DFT results

SiO2 layer on the 4H-SiC(1-100) surface, C atom (bonded to 1 C at 1.33 Å and 3 Si at 1.97 to 1.99 Å; bonded to the added C; 0.2 Å into the 4H-SiC from the interface) at interstitial C (charge 0; 1.0 Å into the amorphous SiO2 from the interface) in a stack; HSE06 (remark: one small model of the interface; includes a wider rearrangement of the stack; atoms move off their sites); net charge on C from ground-state IAO population analysis -0.79 e